With r²SCAN+rVV10, we obtain for MoCl5 adsorbed on a full inhibitor layer of (dimethylamino)trimethylsilane (bound by SiMe3(NMe2) → SiC5H14N* + ½ H2; 1.8 per nm²), less one molecule per cell, on bare Pt(111) (1.67 nm² cell) a nearest-neighbour distance from the molecule's Cl to surface Pt of 2.40 angstrom, a nearest-neighbour distance from the molecule's Mo to surface Pt of 2.53 angstrom, a z(Mo, precursor) − z(top heavy atom, undisturbed layer) of -2.7 angstrom and a Q_Bader(adsorbate) of -0.62 e. Calculations on the reaction of H3O⁺(aq) with the SiO2 model cluster Si(OH)3-OSiH3 that hydrolyzes the Si–O bond (with 3 extra explicit water molecules and 1 M etchant, via an associative route) with PBE0-D3(BJ)/SMD//B3LYP-D4 (remark: this method missed its lab check; the change with temperature is unreliable; probably too high, as the hydronium must stay beside the bond) yield a decadic logarithm of the Eyring–Polanyi rate per bond in s⁻¹ at 80 °C with etchant at 1 mol dm⁻³ of -1.6 and a decadic logarithm of the Eyring–Polanyi rate per bond in s⁻¹ at 160 °C with etchant at 1 mol dm⁻³ of -0.8. Calculations on the reaction IiPr → C9H15N2* + H* (by C-H scission; IiPr = 1,3-diisopropylimidazol-2-ylidene) on bare W(110) (1.13 nm² cell) with r²SCAN+rVV10 (remark: not checked against measurements) yield a reaction energy to the adsorbed products, relative to the separated reactants of -4.52 eV. With HSE06 on r²SCAN geometries, we obtain for a Zn atom (bonded to 3 O at 1.90 to 1.97 Å) in amorphous InGaZnO4 cooled from the melt at 270 K/ps (defect-free, melt-quenched sample 8) (remark: such values missed their lab check; a learned potential made the glass) a ⁶⁷Zn C_Q of 46.4 MHz. With r²SCAN+rVV10, we obtain for Pd cluster with 3 atoms on Ru(0001) (lowest-energy structure lying parallel to the surface) a shortest intracluster Pd–Pd distance of 2.77 angstrom, a distance to the nearest surface Ru atom of 2.60 angstrom, a net Bader charge of the cluster of -0.44 e, a net spin magnetization of the cluster by Hirshfeld partitioning of 0.0 μ_B and a cluster/support interaction energy with the isolated cluster kept at its adsorbed geometry (positive for attraction) of 9.40 eV. Calculations on HCO(a) → CH(a) + O(a) on the Si-terminated (111) face of TiSi2, Strukturbericht C54 with r²SCAN+rVV10//rev-vdW-DF2 (remark: the same calculation in rev-vdW-DF2 missed its lab check; the surface itself rearranges; no saddle, as the path falls straight to the products) yield a forward barrier on the proposed reaction coordinate, measured from the adsorbed reactant of 0.37 eV. With LAK + defect scattering theory, we obtain for Ta on Ir's site in Ir in Fm-3m (remark: spin-orbit coupling would change it) a dρ_0/dc (c → 0) of 2.84 μΩ cm per at.%. Calculations on a Zn atom (bonded to 4 O; 3.60 Å from the defect) at interstitial H (charge -1; as a hydroxyl; nearest metals Zn at 2.3 Å, Zn at 2.4 Å, Ga at 2.5 Å, In at 2.7 Å and In at 3.0 Å) in amorphous InGaZnO_x (In/Ga/Zn molar ratio 1/2/1) with HSE06 on r²SCAN geometries (remark: such values missed their lab check; a learned potential made the glass; metals trap two of the electrons, and in HSE06 such forms are almost never as stable as charge +1) yield a ⁶⁷Zn C_Q of 23.0 MHz. Calculations on TiO2:Sc (rutile, 2 Sc_Ti + 1 V_O in 8 f.u.) (film orientation: (110), biaxial strain: 0%, configuration: lowest-energy found, space group: Imm2) with HSE06 on r²SCAN+rVV10 geometries (remark: not checked against measurements; for one orientation of the dopants) yield a calculated band gap of 3.93 eV. Calculations on HfCp(NMe2)3 adsorbed on Si(100)-(2×1), with one Cl on each dimer atom (molecular adsorbate, areal density 0.85 nm⁻²) with RPBE-D3//r²SCAN+rVV10 (remark: not checked against measurements; the gap nearly closes, so it's sensitive to the cell and method) yield an adsorption energy (negative if bound) of -0.57 eV. Calculations on the jump of one matrix zirconium atom into an adjacent vacant zirconium site in orthorhombic ZrSi2 in Cmcm, No. 63 (jump vector (0, 0, -1) in fractional coordinates, jump length 3.67 Å) with PBEsol (remark: not checked against measurements) yield an energy barrier E_b of 5.41 eV. Calculations on a pair of neutral Ti and Mn atoms in vacuum (lowest state found, impact parameter b = 0, vs. E_cm) with scalar-relativistic ωB97M-V (remark: not checked against measurements) yield a distance of closest approach r_0 at E = 1000 eV of 0.504 angstrom and a distance of closest approach r_0 at E = 3000 eV of 0.3376 angstrom. With HSE06-D3//r²SCAN+rVV10, we obtain for HNMe2 adsorbed on Si0.5Ge0.5(100)-(2×1), with one Cl on each dimer atom (molecular adsorbate, areal density 0.82 nm⁻²) (remark: not checked against measurements; one random arrangement of the alloy; a bond of the surface opens) an adsorption energy (negative if bound) of -0.55 eV. With r²SCAN+rVV10, we obtain for a polar orthorhombic Hf0.5Zr0.5O2(111) thin film (space group Pca2_1) with rhodium (111) top and bottom electrodes shorted together (4 cation planes thick, ordered alloy, fcc Rh strained to fit the film, abrupt single-domain model, polarization counted from cubic fluorite, at the interface that the polarization points toward) (remark: not checked against measurements) an out-of-plane separation Δz between the film's outermost cations and the electrode's terminating plane of 2.74 angstrom, a corrugation of the electrode plane nearest the film of 0.18 angstrom, a Q_Bader/A of the electrode's nearer half of -1.16 e/nm², an average Bader charge of the film's outermost O atoms of -1.25 e and a furthest extent of the film's oxygen beyond its last cation layer towards the electrode of 0.78 angstrom. With ωB97M-V/SMD//B3LYP-D4, we obtain for acid-assisted Ge–Cl hydrolysis of Ge(OH)3-Cl in water (acid: H3O⁺) (with 3 extra explicit water molecules and 1 M etchant, via an associative route) (remark: this method missed its lab check; probably too high, as the hydronium must stay beside the bond) a ΔG‡ at 25 °C (maximum rise in G from the reactants or any prior minimum) of 77.4 kJ mol⁻¹, a decadic logarithm of the Eyring–Polanyi rate per bond in s⁻¹ at 25 °C with etchant at 1 mol dm⁻³ of -0.8 and a log_10 of the per-bond second-order Eyring rate constant (M⁻¹ s⁻¹) at 25 °C in the dilute limit of -0.8. Calculations on the gas-phase electron-impact dissociative ionization e + CH2 → CH⁺ + H + 2e with B2GP-PLYP-D3(BJ)//ωB97X-D3(BJ) (remark: not checked against measurements) yield a thermodynamic threshold (T = 0 K) of 15.10 eV.